{"formula": "clean W(110)", "case": "3-hexyne adsorbed, cell footprint 1.13 nm²", "xc": "r²SCAN+rVV10", "minimum interatomic distance between C of the adsorbed molecule and W of the substrate surface [Å]": 2.14, "largest adsorption-induced C–C bond stretch in the molecule [%]": 18, "adsorbate net charge from Bader analysis [e]": -1.23}